DFT results

The recoil ejection of Br from the surface of Br-substituted a-HfO2 that started with 6.7 OH per nm², with 3.3 Br per nm² replacing OH (outward normal impulse on the bromine atom, bound to the surface via 2 hafnium neighbors and recessed 2.00 Å from the highest atom, 1.19 nm² simulation cell at 0 K) was studied in r2SCAN (remark: a learned potential made the glass), where its average Br-Hf bond length to the surface before the kick equals 2.85 angstrom, its q_Bader of the kicked Br (before the kick) equals -0.65 e and its mean Bader charge on the bonded Hf neighbors before the kick equals 2.54 e.